A free-standing 1.93 nm thick (0001) film of Al3Ir (P63/mmc) (15 atomic layers, both faces Al-terminated and cut 1.32 Å above the next Al/Ir layer) was studied in RPBE on rescaled r2SCAN geometries (remark: this method missed its lab check on elements' work functions), where its workfunction ϕ equals 3.74 eV.
an adlayer of CH3C on Al-terminated D023-ZrAl3(110) (1.47 nm² cell) was studied in rev-vdW-DF2, where its work function Φ at 0.7 nm⁻² equals 4.18 eV, its mean net charge per adsorbate from Bader analysis, coverage 0.7 per nm² equals -1.79 e, its work function Φ at 2.7 nm⁻² equals 4.22 eV, its work function Φ at 4.1 nm⁻² equals 4.15 eV, its work function Φ at 5.4 nm⁻² equals 4.03 eV and its work function Φ at 6.8 nm⁻² equals 3.77 eV.